Computed values

Compound; Symmetry; Case; Theory; Remark; Substitution energy E_sub [eV]
Ti3Ge; Pm-3n; Ga substituting for Ge, 1 in 8; r²SCAN; -; 0.42
WCoGe; P31m, No. 157; Sb_Ge defect (9-fold site), 1/9 substitution; r²SCAN; -; 1.21
SnGe3Si10; R3m, No. 160; Sb_Ge defect (site 2 of 3), 1/9 substitution; HSE06; doubtful: it includes the strain energy of another functional's geometry; 1.22
AlB2-type MoB2; -; Sc_Mo defect, 1/8 substitution; MACE-MPA-0 (machine-learned potential); -; -2.71
CuAl5; P-3m1, No. 164; Pb_Al defect (site 3 of 3), 1/20 substitution; rSCAN; doubtful: it includes the strain energy of another functional's geometry; 1.95
MoPt3; P4/mmm, No. 123; Mn_Mo defect, 1/9 substitution; r²SCAN; -; -0.32
SnSi6Ge7; Cm, No. 8; C_Ge defect (site 7 of 7), 1/21 substitution; r2SCAN+SOC; -; 1.43
wurtzite GaN; P6_3mc, No. 186; Sb_Ga defect, 1/18 substitution; SCAN+rVV10; doubtful: it includes the strain energy of another functional's geometry; 4.84
Ga4NP2Sb; Pmm2, No. 25; Se_Sb defect, 1/4 substitution; r²SCAN; -; -1.26
Pb3CdSnTe5; Cm, No. 8; Bi_Pb defect (site 2 of 3), 1/9 substitution; LDA; doubtful: it includes the strain energy of another functional's geometry; 0.68
Hf2RhAl3; R-3m, No. 166; Ni_Rh defect, 1/4 substitution; r²SCAN; -; 0.99
BaTaRuAs2; I-4m2, No. 119; Sn_As defect, 1/10 substitution; GGA-PBEsol; -; 1.39
InGa2As3; P1, No. 1; Sn_In defect, 1/6 substitution; HSE06; doubtful: it includes the strain energy of another functional's geometry; 1.49
Ca2RhIr3Sn4; C222, No. 21; Pb_Sn defect (site 2 of 3), 1/12 substitution; HSE06; -; 1.03
CoAu3Al6; P3m1; Cu substituting for Au (next to 7 Al), 1 in 12; HSE06; -; 0.43
NiSi2; Fm-3m, No. 225; Bi_Ni defect, 1/16 substitution; r2SCAN+rVV10; doubtful; 6.96
La2MnPt4Si3; P-4m2; Co substituting for Mn, 1 in 4; r²SCAN; not the ground state; 0.40
CsNbCl6; R-3m; Ti substituting for Nb, 1 in 4; PET-OMat-S (machine-learned potential); -; 0.40
HfS3; P2_1/m, No. 11; Al_S defect (site 2 of 3), 1/24 substitution; r2SCAN+D3(BJ); doubtful; 0.58
Hf4Zr3Ti; Pmn21; Y substituting for Zr (site 1 of 2), 1 in 12; GGA-PBEsol; -; 0.43
MgTi2C; R-3m, No. 166; N_C defect, 1/7 substitution; HSE06; -; -1.70
SrZn2Al5; Immm; Ga substituting for Al (7-fold site), 1 in 20; HSE06; -; -0.12
Heusler LiNi2Ge; Fm-3m, No. 225; Au_Ni defect, 1/16 substitution; LDA; doubtful: it includes the strain energy of another functional's geometry; 0.81
FrVN2; Fd-3m, No. 227; Ta_V defect, 1/8 substitution; PET-MAD-S 1.6 (machine-learned potential); -; -0.74